First-principles data

- YZr₄O₉ (P1): PET-OMat-S (machine-learned potential) softest optical mode frequency at q = 0 (negative if unstable) 96.38 cm-1